Computed values

[PBEsol] double perovskite MgLa2PtO6: orientationally averaged effective hole mass (harmonic average) = 1.949 mₑ, isotropic shear modulus μ (Hill approximation) = 65.42 GPa, Hill Young's modulus EH = 172.2 GPa, Voigt-Reuss-Hill Poisson ratio ν_VRH = 0.316, polycrystalline longitudinal elastic wave velocity vl = 5.516 km/s
[mBEEF] C11b Ti2Pd (101) surface, 8.8 Å thick film: DOS near EF (about ±0.2 eV) = 1.026 states/eV per atom
[r²SCAN] Sc3Zn4Al2 (C2/m), (001) surface, 14.5 Å film: DOS near EF (about ±0.2 eV) = 0.507 states/eV per atom
[r²SCAN] Mg3ScNi4 (110) surface (P4/mmm, No. 123), 8.7 Å thick film: DOS near EF (about ±0.2 eV) = 0.466 states/eV per atom
[PBEsol] Hf2TaNb3N6 (P3m1, No. 156): DOS near EF (about ±0.4 eV) = 0.276 states/eV per atom
[r²SCAN] PtPd4Cu3 (Pmma, No. 51), neutral platinum on the copper site (site 1 of 3), 32-atom supercell: DOS near EF (about ±0.4 eV) = 0.898 states/eV per atom
[EAM (force field)] Au7Cu2 (P-62m), (10-10) surface, 13.3 Å film: γ_surf = 1.34 J/m²
[r²SCAN] Nb5CrCN5 (Pm), Ta substituting for Nb (site 2 of 5), 1 in 10 (remark: not the ground state): DOS near EF (about ±0.4 eV) = 0.371 states/eV per atom, spin polarisation near the Fermi level = 6.23 %, net magnetic moment of the simulation cell (spin only) = 6.055 Bohr magnetons, maximum atom-resolved spin moment = 2.765 Bohr magnetons